rev-vdW-DF2 run on tetragonal ZnLiN in P4/nmm finished: calculated density = 4.64 g cm⁻³ [experiment: ZnLiN (antifluorite type, F-43m): density = 4.61 g/cm³]